Calculated properties

Formula, Symmetry, System, Theory, Remark, Result
Hf2Ru2SiGe, P-6m2, 2 + 2 superlattice, DFT-HSE06, -, theoretical band-gap energy 0.0 eV
MoWBC2, Imm2, superlattice with 3/3 periodicity, DFT-r2SCAN, -, theoretical density 11.20 g/cc; nearest-neighbor distance averaged over all atoms 1.881 Å; a-axis lattice constant 2.851 Å; unit-cell parameter b 3.261 Å; cell length c 30.10 Å
Y10CP, R-3m, 1 + 1 superlattice, DFT-PBEsol, -, density of electronic states g(E) within roughly 0.4 eV on either side of the Fermi level 1.225 states/eV per atom
Pd2Pt2NiCu3 intermetallic, P4mm, superlattice with 1/1 periodicity, mBEEF, -, density of electronic states g(E) within roughly 0.4 eV on either side of the Fermi level 0.752 states/eV per atom; spin polarization around the Fermi energy -22.35 %; largest local magnetic moment (spin contribution) 1.094 μ_B
strontium gallium niobium oxide (Sr2GaNbO6), Fm-3m, -, DFT-r2SCAN, doubtful, reciprocal of the direction-averaged inverse hole effective mass 1.215 m_e
Zr8Co2IrPt, P422, 1 + 1 superlattice, LAK, -, density of electronic states g(E) within roughly 0.4 eV on either side of the Fermi level 1.108 states/eV per atom
Ga2AsP, Pca21, superlattice with 2/2 periodicity, DFT-r2SCAN, -, reciprocal of the direction-averaged inverse hole effective mass 0.220 m_e
niobium molybdenum selenide (NbMoSe4), P3m1, superlattice with 3/3 periodicity, r2SCAN+D3(BJ), -, formation energy from the elements -0.9 eV/atom